Simulation summary

Within HSE06 on r2SCAN geometries, a Zn atom (neighbours O at 1.92, 1.95 and 1.97 Å; H at 1.71 Å; nearest metal In at 2.90 Å; 1.71 Å from the defect) at interstitial H (charge -1; as H on metal; nearest metals Zn at 1.7 Å, In at 1.9 Å, Ga at 2.9 Å, In at 3.1 Å and Ga at 3.5 Å) in amorphous InGaZnO4 (cooled at 270 K/ps) (remark: such values missed their lab check; a learned potential made the glass; usually not the lowest form at this charge; includes a lasting rearrangement of the glass) is found to have a ⁶⁷Zn quadrupole coupling constant (C_Q) of 14.7 MHz and an electric-field-gradient (EFG) asymmetry η of 0.53.
Within RPBE on rescaled r2SCAN geometries, an isolated [10-10] wire in vacuum, 0.95 nm in diameter, of osmium (Os) (space group #194) (24 atoms per repeat) (remark: this method missed its lab check on elements' work functions) is found to have a WF of 4.53 eV.
H at an interstitial site (H_i) in tantalum hemicarbide (Ta2C) (space group #164) (under 1 bar of H2, if no compound forms) was studied in r²SCAN (remark: not checked against measurements; beyond the dilute limit, so only a formal value), where its log10 of the hydrogen solubility (atoms per host atom) at 100 °C equals -1.5.
the gas-phase reaction WF6 + SiCl(OSiH3)3 → WClF5 + SiF(OSiH3)3 (second reactant: a molecular model of a chloride; surface modeled: silica) was studied in ωB97M-V//ωB97X-D3(BJ) (remark: not checked against measurements), where its enthalpy of reaction at 298 K equals -8.5 kJ mol⁻¹, its ΔrG(100 °C, 1 bar) equals -7.4 kJ mol⁻¹, its ΔrG(200 °C, 1 bar) equals -7.6 kJ mol⁻¹, its ΔrG(300 °C, 1 bar) equals -7.8 kJ mol⁻¹ and its ΔrG(400 °C, 1 bar) equals -8.1 kJ mol⁻¹.
Within r2SCAN on r2SCAN+rVV10 geometries, phosphorus-doped 2H-MoTe2 (P63/mmc) at a doping concentration of 1.6×10²¹ cm⁻³ (6.25% of Te sites) (bulk layered crystal, periodic array of neutral dopants, at the undoped r2SCAN+rVV10 lattice, no spin-orbit coupling) (remark: not checked against measurements; its carriers are neither clearly free nor bound; the valence band edge is ill-defined) is found to have a doping-induced shift of the lowest VBM-derived level of -0.333 eV, a spectral weight of the lowest sublevel of the split valence band edge of 47 %, a doping-induced shift of the second-lowest sublevel of the split valence band edge of 0.601 eV and a Bloch spectral weight of the second level of the split VBM in order of increasing energy of 48 %.
the reaction Ni(dmap)2* + H* → Ni(dmap)* + Hdmap* on Ni/Si-terminated NiSi(111) (Hdmap: 1-dimethylamino-2-propanol, dmap: 1-dimethylamino-2-propoxide) was studied in rev-vdW-DF2 (remark: this method puts whole depositions too far uphill), where its reaction energy for separately adsorbed reactants and products equals -1.91 eV.
Within harmonic transition-state theory on RPBE//rev-vdW-DF2, the elementary step CH3CH(CH3)NCH2* + * → CH3CH(CH3)NCH* + H* on Ni(111) is found to have a log10 kf(200 °C) in s⁻¹ of 11.3, a log10 kf(300 °C) in s⁻¹ of 11.6, a log10 kf(400 °C) in s⁻¹ of 11.9, a log10 kb (s⁻¹ per site, unit coverages) at 300 °C of 7.0 and a log10 γ at 300 °C, γ = reaction probability per gas-surface collision of -5.8.
Within transition-state theory on rev-vdW-DF2//r2SCAN+rVV10, the reaction Ta(NMe2)5 → Ta(NMe2)4* + NMe2* (Ta(NMe2)5 = pentakis(dimethylamido)tantalum) at a full inhibitor layer of acetic acid (bound by AcOH → C2H3O2* + ½ H2; 7.4 per nm²), less one molecule per cell, on clean W(110) surface (1.48 nm² cell, gas at 10 Pa) (remark: not checked against measurements; from a constrained structure, not a true saddle; the inhibitors move aside, over an unknown barrier; with estimated vibrations) is found to have an activation energy for reaction out of the adsorbed state from the Arrhenius equation at 250 °C of 6.85 eV, a log10 of the rate constant from the adsorbed state in s⁻¹ at 250 °C of -56.4 and a log10 of the reaction probability at 250 °C of -72.2.